Calculated properties

Cu3Au-type Cu3Pt by DFT-LDA -> average DOS within approximately ±0.4 eV of the Fermi level 0.483 states/eV per atom
HfNb3PtIn [P1] by r2SCAN+SOC -> average DOS within approximately ±0.4 eV of the Fermi level 0.780 states/eV per atom
GaAlBSb3 [Cm] by r2SCAN+SOC -> average DOS within approximately ±0.4 eV of the Fermi level 0.045 states/eV per atom
W2Mo2Si7Ge [I4mm], under an applied pressure of 4.5 GPa by HSE06 hybrid DFT -> average DOS within approximately ±0.4 eV of the Fermi level 0.064 states/eV per atom